Task: estimate the DFT-r2SCAN result for intermetallic La2AgAl2 (C2/m, monoclinic) (remark: metallic, and in good metals electrons carry most of the heat).
Answer: bulk/shear modulus ratio 2.30, longitudinal speed of sound 3.73 km/s, transverse wave speed cT 1.96 km/s, average elastic wave velocity vm 2.19 km/s, TD 219 K and minimum phonon thermal conductivity 0.48 W/m-K

Q: What does r2SCAN+rVV10 give for W2Se3S (P-6m2)?
A: The bulk/shear modulus ratio is 1.37, the longitudinal speed of sound is 3.48 km/s, the transverse wave speed cT is 2.12 km/s, the average elastic wave velocity vm is 2.34 km/s, the TD is 256 K and the minimum phonon thermal conductivity is 0.58 W/m-K.

Q: What does DFT-r2SCAN give for the molybdenum nitride Mo2N (Pmm2, orthorhombic) (remark: metallic, and in good metals electrons carry most of the heat)?
A: The bulk/shear modulus ratio is 4.43, the longitudinal speed of sound is 6.62 km/s, the transverse wave speed cT is 2.76 km/s, the average elastic wave velocity vm is 3.12 km/s, the TD is 406 K and the minimum phonon thermal conductivity is 1.3 W/m-K.

Q: What does DFT-r2SCAN give for the cobalt ruthenium arsenide CoRu3As8 (P2/m, monoclinic)?
A: The bulk/shear modulus ratio is 1.37, the longitudinal speed of sound is 6.19 km/s, the transverse wave speed cT is 3.76 km/s, the average elastic wave velocity vm is 4.16 km/s, the TD is 486 K and the minimum phonon thermal conductivity is 1.2 W/m-K.

Q: What does r2SCAN+U give for AgCr(PO4)2 (P-1, triclinic)?
A: The bulk/shear modulus ratio is 1.44, the longitudinal speed of sound is 5.59 km/s, the transverse wave speed cT is 3.36 km/s, the average elastic wave velocity vm is 3.72 km/s, the TD is 480 K and the minimum phonon thermal conductivity is 1.3 W/m-K.

Task: estimate the r2SCAN+rVV10 result for rock-salt CaSe.
Answer: bulk/shear modulus ratio 1.44, longitudinal speed of sound 5.20 km/s, transverse wave speed cT 3.12 km/s, average elastic wave velocity vm 3.45 km/s, TD 348 K and minimum phonon thermal conductivity 0.73 W/m-K

Q: What does r2SCAN+U give for Mn3Nb(PO4)4 (P1)?
A: The bulk/shear modulus ratio is 1.25, the longitudinal speed of sound is 5.05 km/s, the transverse wave speed cT is 3.14 km/s, the average elastic wave velocity vm is 3.46 km/s, the TD is 446 K and the minimum phonon thermal conductivity is 1.2 W/m-K.

Task: estimate the DFT-r2SCAN result for intermetallic Zr3Zn (P4/mmm, tetragonal) (remark: metallic, and in good metals electrons carry most of the heat).
Answer: bulk/shear modulus ratio 2.46, longitudinal speed of sound 4.79 km/s, transverse wave speed cT 2.46 km/s, average elastic wave velocity vm 2.75 km/s, TD 297 K and minimum phonon thermal conductivity 0.71 W/m-K

Task: estimate the DFT-r2SCAN result for intermetallic W3NiRh4 (I4/mmm, tetragonal) (remark: metallic, and in good metals electrons carry most of the heat).
Answer: bulk/shear modulus ratio 2.16, longitudinal speed of sound 5.69 km/s, transverse wave speed cT 3.05 km/s, average elastic wave velocity vm 3.40 km/s, TD 420 K and minimum phonon thermal conductivity 1.1 W/m-K

Q: What does DFT-r2SCAN give for intermetallic ScFe3 (R-3m, rhombohedral) (remark: metallic, and in good metals electrons carry most of the heat)?
A: The bulk/shear modulus ratio is 1.88, the longitudinal speed of sound is 5.80 km/s, the transverse wave speed cT is 3.24 km/s, the average elastic wave velocity vm is 3.60 km/s, the TD is 442 K and the minimum phonon thermal conductivity is 1.2 W/m-K.

Q: What does r2SCAN+rVV10 give for AgSn2Te4 (R-3m) (remark: metallic, and in good metals electrons carry most of the heat)?
A: The bulk/shear modulus ratio is 2.13, the longitudinal speed of sound is 2.95 km/s, the transverse wave speed cT is 1.58 km/s, the average elastic wave velocity vm is 1.77 km/s, the TD is 170 K and the minimum phonon thermal conductivity is 0.36 W/m-K.

Task: estimate the DFT-r2SCAN result for the bismuth zinc oxide Bi4ZnO9 (P2/c, monoclinic).
Answer: bulk/shear modulus ratio 2.30, longitudinal speed of sound 4.00 km/s, transverse wave speed cT 2.10 km/s, average elastic wave velocity vm 2.35 km/s, TD 287 K and minimum phonon thermal conductivity 0.77 W/m-K

Task: estimate the DFT-r2SCAN result for W2CoIr5 (Amm2) (remark: metallic, and in good metals electrons carry most of the heat).
Answer: bulk/shear modulus ratio 1.88, longitudinal speed of sound 5.39 km/s, transverse wave speed cT 3.00 km/s, average elastic wave velocity vm 3.34 km/s, TD 412 K and minimum phonon thermal conductivity 1.1 W/m-K

Task: estimate the r2SCAN+rVV10 result for NiS2F2 (P-1, triclinic) (remark: metallic, and in good metals electrons carry most of the heat).
Answer: bulk/shear modulus ratio 1.93, longitudinal speed of sound 4.49 km/s, transverse wave speed cT 2.49 km/s, average elastic wave velocity vm 2.77 km/s, TD 337 K and minimum phonon thermal conductivity 0.88 W/m-K

Q: What does DFT-r2SCAN give for the neodymium iridium phosphide NdIrP (I4_1md, tetragonal) (remark: metallic, and in good metals electrons carry most of the heat)?
A: The bulk/shear modulus ratio is 3.02, the longitudinal speed of sound is 4.56 km/s, the transverse wave speed cT is 2.19 km/s, the average elastic wave velocity vm is 2.46 km/s, the TD is 270 K and the minimum phonon thermal conductivity is 0.68 W/m-K.

Task: estimate the DFT-r2SCAN result for the lanthanum scandium oxide LaSc2O4 (Fd-3m, cubic) (remark: metallic, and in good metals electrons carry most of the heat).
Answer: bulk/shear modulus ratio 3.53, longitudinal speed of sound 6.45 km/s, transverse wave speed cT 2.92 km/s, average elastic wave velocity vm 3.30 km/s, TD 404 K and minimum phonon thermal conductivity 1.2 W/m-K

Q: What does DFT-r2SCAN give for Ca2RhZn (P21/m) (remark: metallic, and in good metals electrons carry most of the heat)?
A: The bulk/shear modulus ratio is 1.91, the longitudinal speed of sound is 4.17 km/s, the transverse wave speed cT is 2.31 km/s, the average elastic wave velocity vm is 2.58 km/s, the TD is 266 K and the minimum phonon thermal conductivity is 0.59 W/m-K.

Task: estimate the DFT-r2SCAN result for La(CO3)F (P-62m, hexagonal).
Answer: bulk/shear modulus ratio 2.56, longitudinal speed of sound 5.97 km/s, transverse wave speed cT 3.02 km/s, average elastic wave velocity vm 3.39 km/s, TD 435 K and minimum phonon thermal conductivity 1.2 W/m-K

Task: estimate the r2SCAN+rVV10 result for the nickel cobalt telluride NiCoTe4 (P2/m, monoclinic) (remark: metallic, and in good metals electrons carry most of the heat).
Answer: bulk/shear modulus ratio 2.22, longitudinal speed of sound 3.26 km/s, transverse wave speed cT 1.73 km/s, average elastic wave velocity vm 1.93 km/s, TD 203 K and minimum phonon thermal conductivity 0.47 W/m-K

Q: What does DFT-r2SCAN give for ordered Ba0.75Sr0.25F2 (I4/mmm, tetragonal)?
A: The bulk/shear modulus ratio is 2.33, the longitudinal speed of sound is 4.58 km/s, the transverse wave speed cT is 2.40 km/s, the average elastic wave velocity vm is 2.68 km/s, the TD is 300 K and the minimum phonon thermal conductivity is 0.74 W/m-K.

Task: estimate the DFT-r2SCAN result for Pd5Ag4Au (P4/mmm) (remark: metallic, and in good metals electrons carry most of the heat).
Answer: bulk/shear modulus ratio 3.33, longitudinal speed of sound 4.12 km/s, transverse wave speed cT 1.91 km/s, average elastic wave velocity vm 2.15 km/s, TD 254 K and minimum phonon thermal conductivity 0.69 W/m-K

Task: estimate the r2SCAN+rVV10 result for GaPTeSe3 (P1, triclinic).
Answer: bulk/shear modulus ratio 1.61, longitudinal speed of sound 3.06 km/s, transverse wave speed cT 1.78 km/s, average elastic wave velocity vm 1.98 km/s, TD 195 K and minimum phonon thermal conductivity 0.40 W/m-K

Q: What does DFT-r2SCAN give for Rb2BaP4O12 (I-4, tetragonal)?
A: The bulk/shear modulus ratio is 1.24, the longitudinal speed of sound is 3.85 km/s, the transverse wave speed cT is 2.40 km/s, the average elastic wave velocity vm is 2.65 km/s, the TD is 308 K and the minimum phonon thermal conductivity is 0.74 W/m-K.

Q: What does DFT-r2SCAN give for Pd5Pt4Si4 (I4/m) (remark: metallic, and in good metals electrons carry most of the heat)?
A: The bulk/shear modulus ratio is 3.81, the longitudinal speed of sound is 4.58 km/s, the transverse wave speed cT is 2.02 km/s, the average elastic wave velocity vm is 2.28 km/s, the TD is 279 K and the minimum phonon thermal conductivity is 0.81 W/m-K.